Computed values

Formula; Symmetry; Method; Net magnetic moment [μB/atom]
Ag2TeS; Cmc2_1; r2SCAN; 0.00
Tl2ZnSnS4; I-42m; r2SCAN; 0.00